Relaxed structures from a DFT study of these cases:
- C on O's site with added H near the interface of amorphous Al2O3 on amorphous InGaZn4O7
- C on O's site near the interface of amorphous Al2O3 on amorphous InGaZn4O7

They can include metastable forms and reference structures, such as a clean host or a free molecule. Learned potentials proposed many of the starting structures, and made any amorphous part.

A periodic cell (Al52CGa11In11O154Zn44, charge +1, net moment 1 μB), relaxed in r2SCAN:
273
Lattice="11 0 0 0 11 0 0 0 25.5228" pbc="T T T"
O 2.19 0.331 0.022
Al 3.63 1.366 0.046
Zn 3.589 4.407 0.036
Zn 0.563 1.342 0.182
O 5.534 3.896 0.154
O 8.575 7.765 0.166
Zn 2.274 6.957 0.345
Al 10.69 4.593 0.353
Zn 10.531 7.913 0.427
Zn 5.102 8.64 0.375
Ga 6.659 0.507 0.503
O 7.016 9.738 0.579
In 7.572 5.826 0.65
O 3.219 8.841 0.783
Zn 8.636 2.305 1.408
O 3.005 5.607 1.436
O 6.022 7.208 1.429
O 3.978 1.877 1.706
O 10.441 1.56 1.826
O 7.782 3.984 2.046
O 6.891 1.367 2.112
O 10.865 4.477 2.145
O 0.885 7.607 2.096
In 7.766 8.457 2.114
In 5.729 3.196 2.252
Zn 4.478 6.518 2.377
Zn 1.371 5.706 2.577
O 8.698 6.6 2.557
Zn 2.386 8.881 2.611
Zn 10.729 10.898 2.769
Ga 3.079 0.951 3.038
O 9.569 9.36 2.956
O 1.697 10.67 3.047
Zn 0.349 2.772 3.164
O 4.882 4.863 3.299
Zn 10.506 7.676 3.522
In 8.97 4.811 3.617
O 3.814 7.905 3.625
O 6.984 9.601 3.646
Zn 6.331 0.627 3.841
O 2.173 2.405 3.818
O 4.413 10.978 3.837
O 5.513 2.503 4.374
O 1.97 5.459 4.448
Zn 5.295 8.958 4.403
In 3.447 3.833 4.642
Ga 8.691 10.02 4.597
O 10.22 3.358 4.708
O 10.336 0.167 4.789
Zn 5.779 5.721 4.796
O 0.966 8.394 4.863
O 9.979 6.315 5.014
Zn 2.635 7.293 5.08
Zn 1.115 10.347 5.093
O 7.716 0.456 5.33
O 7.596 4.993 5.261
O 6.394 7.371 5.494
Zn 4.304 0.478 5.718
In 0.396 4.815 5.744
O 8.953 8.653 5.817
Zn 9.463 1.575 5.907
Ga 8.169 6.857 5.867
O 4.661 4.66 6.067
In 6.472 3.219 6.153
O 5.127 9.74 6.197
O 2.459 0.162 6.257
In 10.801 7.972 6.59
O 1.831 3.53 6.651
O 3.274 7.72 6.853
Zn 6.713 10.778 6.866
Zn 1.503 1.611 6.993
O 5.409 1.419 7.052
O 8.22 2.46 7.137
Zn 5.348 8.09 7.131
O 0.581 6.158 7.413
Zn 2.811 9.557 7.502
O 10.711 1.438 7.622
O 8.739 6.836 7.696
O 0.807 9.397 7.657
Zn 4.664 5.079 7.955
O 6.25 4.031 8.173
Zn 2.33 6.778 8.229
O 5.622 6.737 8.438
O 6.9 9.634 8.403
Ga 1.97 3.776 8.512
Zn 4.225 1.178 8.565
Zn 9.707 2.825 8.571
Zn 7.346 5.6 8.722
Zn 0.077 10.836 8.7
Zn 7.01 2.352 8.756
O 2.555 2.059 8.905
Zn 10.244 5.691 8.912
O 3.091 5.099 9.074
In 8.491 8.477 9.114
O 3.954 10.199 9.062
O 8.782 4.441 9.335
O 0.379 3.986 9.378
O 9.517 10.171 9.756
O 5.672 1.471 9.92
O 2.345 7.703 9.882
Zn 5.786 10.372 9.868
O 8.495 2.031 10.11
O 10.371 7.186 10.163
Zn 5.66 7.284 10.23
O 1.214 10.942 10.327
O 7.568 7.078 10.358
In 2.832 9.511 10.794
Ga 8.468 0.345 10.852
In 2.218 1.655 11.03
Ga 0.991 7.249 11.03
Ga 8.372 3.722 11.105
Zn 3.463 5.218 11.152
Zn 0.375 4.346 11.342
O 7.036 10.305 11.325
Ga 5.403 2.566 11.376
O 6.553 4.034 11.389
O 3.679 3.23 11.475
Zn 10.766 10.039 11.451
Zn 8.954 6.939 11.738
O 4.643 7.92 11.71
O 3.599 0.175 11.806
O 9.589 4.97 11.806
O 1.568 5.761 12.033
C 4.691 6.551 12.008
O 1.119 8.782 12.049
O 0.701 2.614 12.117
O 9.659 0.4 12.239
O 9.302 8.644 12.646
Zn 6.359 5.495 12.774
O 8.452 2.71 12.859
Zn 7.608 9.507 13.015
O 5.651 1.664 13.091
Ga 10.155 1.979 13.108
Al 4.182 0.511 13.421
O 8.009 6.246 13.627
Zn 10.916 8.59 13.697
Zn 9.627 5.236 13.77
Zn 4.295 3.291 14.032
Al 1.838 6.052 13.977
O 2.883 7.489 13.952
Ga 7.106 2.486 14.082
Zn 1.544 2.692 14.122
Zn 4.731 6.896 14.135
O 3.188 1.691 14.159
O 2.704 4.461 14.196
O 0.107 6.681 14.205
O 6.168 4.119 14.317
O 6.272 8.22 14.303
O 0.19 1.238 14.382
O 10.547 3.724 14.371
O 4.196 10.007 14.396
O 7.146 10.586 14.583
O 1.181 9.623 14.81
Al 2.807 8.945 14.917
Al 7.639 7.292 15.024
Al 5.747 9.727 15.311
Al 0.328 0.001 15.534
O 7.778 1.886 15.704
Al 8.083 0.175 15.931
O 4.381 5.81 15.881
O 1.707 5.969 15.943
O 9.132 7.791 15.87
O 9.673 10.414 15.929
Al 0.072 6.736 16.04
O 4.572 3.305 16.145
Al 10.733 3.768 16.105
Al 2.876 4.485 16.092
Al 5.92 4.746 16.069
O 1.482 3.239 16.226
O 6.891 6.342 16.291
O 5.323 0.175 16.579
O 10.046 5.39 16.573
O 3.185 8.403 16.567
O 6.452 8.948 16.768
O 0.894 0.512 17.039
O 7.389 4.105 16.984
Al 9.749 8.994 16.99
Al 4.822 1.816 17.096
O 0.34 8.206 17.082
O 9.848 2.813 17.23
Al 3.539 6.559 17.397
Al 1.595 1.984 17.506
Al 7.951 2.466 17.526
Al 8.49 5.375 17.53
O 7.747 0.13 17.713
Al 1.924 8.673 17.835
O 3.271 1.551 17.918
O 3.098 4.797 17.853
Al 6.456 7.509 17.858
Al 6.1 10.305 18.022
O 6.14 2.343 18.2
O 5.055 6.556 18.401
O 7.796 6.624 18.607
O 2.455 7.228 18.629
O 9.45 9.457 18.674
O 2.239 10.062 18.833
O 1.1 2.979 18.876
O 8.774 1.943 19.14
Al 10.194 3.096 19.091
O 9.179 4.595 19.074
O 5.967 8.853 19.106
Al 8.95 0.181 19.259
Al 3.337 0.377 19.253
O 5.093 0.17 19.353
Al 2.517 4.216 19.41
Al 5.741 3.117 19.718
O 6.466 4.708 20.049
O 3.932 3.145 20.062
O 1.166 5.306 20.052
Al 5.212 5.953 20.074
O 0.737 8.434 20.121
Al 10.007 8.519 20.059
Al 8.216 5.63 20.16
O 10.679 0.273 20.252
Al 2.044 6.979 20.335
Al 1.192 10.163 20.416
O 9.379 6.995 20.477
O 3.586 5.618 20.624
Al 5.03 8.674 20.596
O 7.745 10.826 20.554
O 2.441 0.459 20.786
Al 6.103 0.384 20.906
O 10.566 3.047 20.927
O 3.299 8.37 20.988
O 5.877 2.108 21.156
O 5.855 7.183 21.19
Al 0.611 4.371 21.413
O 9.526 9.204 21.64
Al 10.752 1.449 21.665
O 5.287 10.011 21.681
Al 4.205 2.676 21.833
O 8.385 5.56 22.03
O 2.228 3.758 22.052
O 1.836 6.651 22.139
Al 9.04 7.31 22.194
Al 8.409 10.499 22.221
O 0.957 10.084 22.353
O 9.239 1.145 22.512
Al 3.303 5.364 22.508
Al 2.351 0.34 22.582
O 3.951 1.18 22.773
O 4.72 4.115 22.805
Al 2.969 8.096 22.758
O 1.064 1.632 22.947
O 6.837 0.351 22.98
O 10.816 4.815 22.956
O 7.639 7.953 23.003
Al 5.979 7.239 23.084
O 4.212 6.86 23.165
Al 8.979 4.586 23.336
O 10.442 7.51 23.285
O 7.568 3.396 23.392
Al 10.622 9.33 23.375
Al 5.065 10.588 23.399
Al 7.908 1.678 23.544
O 3.254 9.872 23.503
Al 0.823 6.368 23.658
Al 1.65 3.284 23.782
O 8.968 9.967 23.891
Al 6.051 4.232 23.984
O 2.292 5.112 24.091
O 5.763 8.888 24.096
O 6.535 5.898 24.209
O 1.935 7.885 24.23
Al 7.71 8.902 24.553
O 3.022 2.753 24.771
Al 2.127 9.586 25.025
O 5.058 0.431 25.087
O 0.399 3.174 25.113
O 9.089 4.75 25.119
O 0.302 9.565 25.093
O 8.032 1.482 25.269
O 0.355 6.157 25.433

A periodic cell (Al52CGa11In11O154Zn44, charge -1, net moment 1 μB), relaxed in r2SCAN:
273
Lattice="11 0 0 0 11 0 0 0 25.5228" pbc="T T T"
Al 3.613 1.354 0.043
Zn 3.557 4.404 0.048
Zn 0.547 1.333 0.212
O 5.51 3.897 0.173
O 8.55 7.746 0.169
Al 10.672 4.58 0.351
Zn 2.227 6.974 0.384
Zn 5.071 8.626 0.376
Ga 6.636 0.495 0.52
Zn 10.501 7.902 0.462
O 6.997 9.726 0.579
In 7.547 5.806 0.668
O 3.192 8.841 0.79
Zn 8.608 2.289 1.444
O 2.973 5.603 1.442
O 5.984 7.191 1.424
O 3.944 1.859 1.705
O 10.412 1.541 1.833
O 6.862 1.352 2.13
O 7.744 3.967 2.066
O 10.837 4.467 2.138
O 0.849 7.598 2.101
In 7.725 8.441 2.119
In 5.684 3.186 2.284
Zn 4.443 6.513 2.396
O 8.65 6.578 2.55
Zn 1.333 5.697 2.588
Zn 2.351 8.891 2.64
Zn 10.725 10.876 2.809
O 9.521 9.354 2.936
O 1.664 10.67 2.996
Ga 3.034 0.938 3.055
Zn 0.313 2.768 3.164
O 4.843 4.868 3.329
In 8.91 4.81 3.65
Zn 10.46 7.679 3.555
O 3.775 7.899 3.632
O 6.923 9.566 3.651
O 2.142 2.423 3.788
O 4.386 10.971 3.827
Zn 6.285 0.613 3.862
O 5.485 2.507 4.378
O 1.932 5.455 4.445
Zn 5.257 8.917 4.482
Ga 8.621 10.007 4.587
O 10.169 3.342 4.694
In 3.394 3.827 4.679
O 10.262 0.146 4.787
Zn 5.703 5.738 4.849
O 0.881 8.343 4.869
O 9.928 6.269 5.021
Zn 2.576 7.298 5.088
O 7.532 5.009 5.284
Zn 0.953 10.273 5.304
O 7.655 0.427 5.354
O 6.306 7.365 5.608
Zn 4.286 0.493 5.709
In 0.349 4.809 5.736
O 8.897 8.602 5.737
Zn 9.424 1.567 5.91
Ga 8.083 6.848 5.939
O 4.624 4.636 6.101
O 2.435 0.203 6.163
In 6.432 3.222 6.19
O 5.066 9.745 6.226
O 1.812 3.548 6.602
In 10.685 7.922 6.638
O 3.255 7.73 6.831
Zn 6.646 10.787 6.925
O 5.39 1.443 7.022
Zn 1.528 1.613 7.003
O 8.205 2.473 7.137
Zn 5.373 8.168 7.331
O 0.546 6.14 7.416
O 0.737 9.516 7.404
Zn 2.819 9.587 7.435
O 10.708 1.476 7.571
O 8.745 6.919 7.737
Zn 4.68 5.127 7.972
O 6.235 4.025 8.217
Zn 2.309 6.796 8.191
O 6.77 9.557 8.408
Zn 9.727 2.865 8.546
Ga 1.943 3.787 8.467
Zn 4.264 1.165 8.59
O 5.557 6.745 8.608
Zn 0.059 10.841 8.636
O 2.557 2.08 8.822
Zn 7.038 2.351 8.789
Zn 7.259 5.608 8.934
Zn 10.205 5.726 8.933
O 3.858 10.278 8.938
O 3.047 5.117 9.026
O 8.783 4.462 9.343
In 8.341 8.498 9.278
O 0.376 3.992 9.376
O 9.541 10.159 9.69
O 2.26 7.773 9.791
O 5.755 1.343 9.893
O 8.597 2.037 10.084
Zn 5.7 10.134 10.069
O 10.342 7.199 10.198
O 1.186 10.96 10.24
O 7.485 7.026 10.474
Zn 5.419 7.03 10.562
In 2.871 9.574 10.735
Ga 8.571 0.367 10.831
In 2.174 1.676 10.959
Zn 3.391 5.17 11.009
Ga 0.993 7.295 11.007
Ga 8.462 3.676 11.13
Ga 5.477 2.465 11.325
O 3.735 3.145 11.306
O 6.65 3.915 11.33
O 4.773 8.773 11.25
O 7.253 10.218 11.264
Zn 0.418 4.402 11.352
Zn 10.81 10.041 11.419
O 3.477 0.289 11.838
O 9.624 4.97 11.842
Zn 8.95 6.945 11.776
O 1.623 5.82 11.989
O 1.167 8.814 12.033
O 0.734 2.668 12.113
O 9.761 0.43 12.229
C 4.808 5.816 12.165
O 9.394 8.648 12.662
O 8.5 2.679 12.902
Zn 6.564 5.327 12.875
O 5.818 1.514 12.964
Zn 4.831 7.716 13.001
Zn 7.732 9.586 13.029
Ga 10.226 2.014 13.14
Al 4.221 0.681 13.371
Zn 4.233 3.925 13.367
O 8.079 6.264 13.673
Zn 0.005 8.609 13.691
Zn 9.729 5.293 13.807
O 3.039 7.616 13.854
O 3.449 2.063 14.015
Al 2.01 6.179 14.049
Ga 7.095 2.401 14.088
Zn 1.667 2.707 14.126
O 6.342 8.349 14.133
O 2.623 4.534 14.257
O 0.24 6.713 14.276
O 4.231 10.139 14.348
O 0.325 1.261 14.368
O 10.568 3.731 14.396
O 6.226 4.028 14.36
O 7.224 10.64 14.615
O 1.24 9.654 14.805
Al 2.89 9.022 14.901
Al 7.579 7.346 15.01
Al 5.773 9.804 15.26
Al 0.391 0.027 15.536
O 7.822 1.894 15.765
O 9.023 7.885 15.895
Al 8.135 0.192 15.982
Al 5.895 4.723 16.045
O 4.374 5.708 15.977
O 9.741 10.473 15.959
Al 10.804 3.8 16.112
Al 3.072 4.374 16.113
O 1.889 6.131 16.051
Al 0.232 6.751 16.102
O 1.538 3.262 16.254
O 4.628 3.287 16.256
O 6.861 6.353 16.255
O 5.355 0.189 16.574
O 10.131 5.449 16.592
O 3.211 8.533 16.556
O 6.32 8.897 16.7
O 0.966 0.541 17.035
O 7.411 4.151 16.993
Al 9.748 9.02 16.986
Al 4.875 1.811 17.13
O 0.347 8.253 17.08
O 9.895 2.879 17.237
Al 3.458 6.481 17.354
Al 1.644 2.013 17.531
Al 7.993 2.548 17.514
Al 8.524 5.414 17.506
O 7.753 10.978 17.73
Al 6.399 7.453 17.789
Al 1.962 8.711 17.796
O 3.057 4.737 17.916
O 3.308 1.542 17.954
Al 6.081 10.24 17.98
O 6.216 2.308 18.243
O 4.995 6.562 18.417
O 7.766 6.615 18.588
O 2.43 7.248 18.609
O 9.509 9.452 18.694
O 1.109 2.942 18.933
O 2.209 10.06 18.864
O 8.818 1.901 19.078
Al 10.212 3.095 19.089
O 9.174 4.592 19.074
O 5.992 8.821 19.09
Al 8.944 0.146 19.245
O 5.087 0.125 19.34
Al 3.331 0.358 19.267
Al 2.517 4.197 19.472
Al 5.757 3.1 19.727
O 3.951 3.112 20.106
O 6.452 4.698 20.058
O 1.138 5.31 20.059
Al 8.186 5.629 20.139
Al 5.186 5.939 20.056
Al 10.016 8.507 20.079
O 0.737 8.417 20.193
O 10.685 0.264 20.288
Al 2.029 6.982 20.319
Al 1.187 10.153 20.444
O 9.35 6.994 20.472
O 3.567 5.586 20.63
Al 5.043 8.648 20.573
O 7.761 10.824 20.568
O 2.457 0.43 20.817
Al 6.104 0.346 20.86
O 10.527 3.05 20.94
O 3.314 8.346 20.986
O 5.907 2.068 21.161
O 5.847 7.155 21.19
Al 0.57 4.382 21.418
Al 10.739 1.452 21.674
O 9.518 9.193 21.656
O 5.308 9.986 21.673
Al 4.258 2.632 21.848
O 2.182 3.771 22.046
O 8.366 5.549 22.024
O 1.832 6.642 22.14
Al 9.025 7.297 22.193
Al 8.408 10.494 22.238
O 0.953 10.073 22.393
O 9.233 1.142 22.539
Al 3.279 5.34 22.503
Al 2.347 0.328 22.607
O 3.961 1.156 22.792
O 4.707 4.085 22.817
Al 2.97 8.071 22.754
O 1.061 1.63 22.941
O 6.84 0.321 23.018
O 10.784 4.816 22.967
O 7.627 7.939 23.006
Al 5.969 7.216 23.079
O 4.206 6.828 23.166
Al 8.949 4.584 23.341
O 10.43 7.492 23.283
O 7.544 3.38 23.403
Al 10.612 9.308 23.39
Al 5.07 10.565 23.396
O 3.263 9.843 23.498
Al 7.895 1.663 23.568
Al 0.817 6.36 23.664
Al 1.637 3.273 23.777
O 8.962 9.949 23.907
Al 6.03 4.218 24.003
O 2.272 5.096 24.093
O 5.75 8.862 24.1
O 6.531 5.879 24.208
O 1.933 7.865 24.232
Al 7.693 8.887 24.558
O 3.016 2.748 24.766
Al 2.112 9.569 25.016
O 5.041 0.411 25.095
O 0.389 3.162 25.113
O 9.065 4.734 25.125
O 0.289 9.53 25.107
O 8.008 1.478 25.293
O 0.333 6.148 25.433
O 2.166 0.328 25.478

A periodic cell (Al52CGa11In11O154Zn44), relaxed in r2SCAN:
273
Lattice="11 0 0 0 11 0 0 0 25.5228" pbc="T T T"
O 2.175 0.333 0.003
Zn 3.577 4.414 0.038
Al 3.618 1.365 0.055
Zn 0.553 1.341 0.201
O 5.526 3.899 0.155
O 8.567 7.761 0.154
Al 10.679 4.591 0.356
Zn 2.24 6.98 0.384
Zn 10.518 7.915 0.44
Zn 5.089 8.632 0.372
Ga 6.648 0.5 0.5
O 7.006 9.732 0.568
In 7.559 5.814 0.655
O 3.21 8.85 0.789
Zn 8.633 2.274 1.428
O 2.996 5.609 1.435
O 6.008 7.202 1.418
O 3.97 1.861 1.715
O 10.44 1.539 1.842
O 7.782 3.959 2.046
O 6.88 1.353 2.109
O 10.865 4.469 2.147
O 0.893 7.598 2.095
In 7.768 8.447 2.102
In 5.722 3.187 2.258
Zn 4.473 6.51 2.384
O 8.668 6.575 2.534
Zn 1.375 5.694 2.599
Zn 2.393 8.884 2.643
Zn 10.78 10.881 2.814
O 9.58 9.354 2.926
Ga 3.078 0.936 3.066
O 1.714 10.658 3.061
Zn 0.355 2.756 3.166
O 4.873 4.853 3.298
Zn 10.522 7.687 3.541
In 8.976 4.795 3.611
O 3.818 7.894 3.635
O 6.986 9.594 3.622
Zn 6.318 0.62 3.845
O 2.175 2.402 3.826
O 4.418 10.969 3.856
O 5.521 2.506 4.37
Zn 5.325 8.918 4.417
O 1.986 5.446 4.457
Ga 8.689 10.015 4.566
O 10.224 3.33 4.708
In 3.455 3.813 4.668
O 10.345 0.139 4.803
Zn 5.774 5.694 4.801
O 0.957 8.351 4.875
O 9.996 6.272 4.983
Zn 2.642 7.293 5.102
O 7.732 0.463 5.292
O 7.602 4.976 5.254
Zn 1.049 10.28 5.299
O 6.382 7.349 5.481
Zn 4.31 0.414 5.75
In 0.41 4.782 5.743
O 8.957 8.614 5.733
Ga 8.156 6.843 5.835
Zn 9.484 1.569 5.899
O 4.675 4.641 6.085
In 6.481 3.194 6.161
O 5.213 9.727 6.191
O 2.489 0.138 6.321
In 10.76 7.895 6.602
O 1.87 3.527 6.656
O 3.284 7.745 6.868
Zn 6.764 10.808 6.864
O 5.42 1.408 7.048
Zn 1.556 1.615 7.024
O 8.226 2.415 7.141
Zn 5.365 8.111 7.175
O 0.61 6.117 7.411
O 0.737 9.47 7.49
O 10.746 1.449 7.61
O 8.8 6.853 7.645
Zn 2.763 9.526 7.63
Zn 4.715 5.081 7.976
O 6.297 4.023 8.169
Zn 2.377 6.731 8.222
O 5.681 6.736 8.431
O 6.968 9.677 8.395
Ga 2.016 3.78 8.525
Zn 4.257 1.125 8.58
Zn 9.727 2.806 8.566
Zn 7.407 5.604 8.685
Zn 0.105 10.841 8.697
Zn 7.026 2.336 8.775
O 2.607 2.066 8.913
Zn 10.29 5.666 8.931
O 3.134 5.1 9.091
In 8.518 8.488 9.114
O 3.993 10.171 9.091
O 8.822 4.424 9.313
O 0.423 3.971 9.393
O 2.252 7.791 9.781
O 9.566 10.173 9.762
O 5.692 1.45 9.929
Zn 5.823 10.302 9.881
O 8.532 2.017 10.111
O 10.377 7.188 10.139
Zn 5.707 6.95 10.332
O 7.641 7.059 10.311
O 1.298 10.904 10.28
Ga 8.513 0.332 10.864
In 2.993 9.408 10.91
In 2.24 1.629 11.02
Ga 0.992 7.279 11
Ga 8.394 3.708 11.098
Zn 3.468 5.24 11.248
O 7.075 10.309 11.33
Ga 5.419 2.547 11.378
O 6.582 3.996 11.377
Zn 0.4 4.341 11.354
Zn 10.868 10.086 11.424
O 3.701 3.235 11.532
O 4.617 8.083 11.63
Zn 8.979 6.945 11.723
O 3.605 0.199 11.842
O 9.604 4.962 11.796
O 1.542 5.794 12.032
C 4.711 6.598 11.975
O 0.734 2.605 12.125
O 1.133 8.78 12.063
O 9.73 0.401 12.23
Zn 6.389 5.581 12.661
O 9.285 8.63 12.665
O 8.466 2.695 12.862
Zn 7.57 9.465 13.011
O 5.665 1.664 13.104
Ga 10.172 1.986 13.111
Al 4.189 0.542 13.451
O 8.01 6.243 13.631
Zn 10.909 8.607 13.685
Zn 9.629 5.253 13.76
Zn 4.283 3.35 13.955
Al 1.823 6.082 13.973
Zn 4.675 6.906 14.011
O 2.833 7.532 13.97
Ga 7.1 2.526 14.074
Zn 1.556 2.7 14.125
O 3.211 1.725 14.206
O 2.673 4.484 14.195
O 0.096 6.697 14.225
O 6.151 4.154 14.28
O 6.26 8.222 14.291
O 0.186 1.27 14.415
O 10.552 3.746 14.365
O 4.18 10.025 14.409
O 7.137 10.577 14.585
O 1.159 9.649 14.823
Al 2.787 8.975 14.934
Al 7.624 7.295 15.012
Al 5.735 9.722 15.298
Al 0.309 0.02 15.552
O 7.759 1.897 15.702
Al 8.059 0.185 15.927
O 4.366 5.837 15.862
O 9.098 7.809 15.883
O 9.657 10.437 15.942
Al 5.898 4.77 16.032
O 1.713 5.994 15.969
O 4.564 3.335 16.133
Al 10.727 3.786 16.098
Al 2.884 4.495 16.084
Al 0.075 6.747 16.052
O 1.475 3.26 16.23
O 6.89 6.353 16.297
O 5.311 0.195 16.573
O 10.035 5.407 16.576
O 3.162 8.43 16.582
O 6.398 8.95 16.768
O 7.37 4.119 16.96
Al 9.728 9.008 16.988
O 0.877 0.528 17.059
Al 4.809 1.839 17.072
O 0.32 8.22 17.092
O 9.838 2.83 17.22
Al 3.508 6.576 17.372
Al 1.585 2.004 17.502
Al 7.938 2.492 17.509
Al 8.457 5.402 17.506
O 7.725 0.117 17.712
Al 1.904 8.684 17.845
O 3.261 1.568 17.911
O 3.094 4.804 17.852
Al 6.431 7.518 17.853
Al 6.072 10.313 18.011
O 6.127 2.354 18.191
O 5.025 6.577 18.396
O 7.768 6.634 18.613
O 2.433 7.232 18.63
O 9.438 9.465 18.677
O 2.224 10.073 18.84
O 1.087 2.991 18.877
O 8.761 1.948 19.12
Al 10.176 3.108 19.078
O 9.152 4.602 19.058
O 5.96 8.866 19.111
Al 8.927 0.186 19.246
Al 3.32 0.395 19.248
O 5.073 0.178 19.352
Al 2.505 4.227 19.403
Al 5.723 3.122 19.708
O 6.445 4.713 20.043
O 3.915 3.147 20.061
O 1.153 5.312 20.055
Al 8.199 5.636 20.149
Al 5.194 5.961 20.06
O 0.726 8.443 20.124
Al 9.996 8.524 20.057
O 10.665 0.28 20.254
Al 2.033 6.984 20.335
Al 1.177 10.175 20.417
O 9.37 6.998 20.471
O 3.572 5.62 20.623
Al 5.019 8.678 20.594
O 7.734 10.838 20.555
O 2.427 0.47 20.788
Al 6.087 0.388 20.896
O 10.546 3.054 20.92
O 3.289 8.372 20.991
O 5.863 2.112 21.149
O 5.841 7.184 21.186
Al 0.599 4.37 21.412
O 9.512 9.206 21.637
Al 10.737 1.458 21.661
O 5.277 10.017 21.679
Al 4.191 2.677 21.829
O 8.376 5.559 22.022
O 2.216 3.758 22.051
O 1.827 6.655 22.141
Al 9.032 7.31 22.188
Al 8.399 10.505 22.218
O 0.944 10.089 22.355
O 9.228 1.151 22.514
Al 3.29 5.362 22.506
Al 2.337 0.345 22.584
O 3.939 1.183 22.771
O 4.708 4.113 22.805
Al 2.962 8.094 22.761
O 1.05 1.639 22.942
O 6.827 0.353 22.983
O 10.804 4.814 22.955
O 7.63 7.951 22.997
Al 5.969 7.236 23.079
O 4.204 6.855 23.163
Al 8.967 4.59 23.334
O 10.436 7.509 23.277
O 7.556 3.396 23.391
Al 10.612 9.328 23.375
Al 5.054 10.589 23.397
Al 7.899 1.679 23.55
O 3.244 9.87 23.5
Al 0.818 6.368 23.664
Al 1.64 3.283 23.785
O 8.957 9.967 23.887
Al 6.039 4.231 23.983
O 2.278 5.107 24.088
O 5.75 8.885 24.089
O 6.529 5.895 24.201
O 1.932 7.879 24.238
Al 7.7 8.898 24.547
O 3.014 2.754 24.778
Al 2.119 9.585 25.027
O 5.045 0.431 25.084
O 0.39 3.171 25.117
O 9.079 4.749 25.116
O 0.293 9.557 25.09
O 8.024 1.478 25.272
O 0.34 6.157 25.433
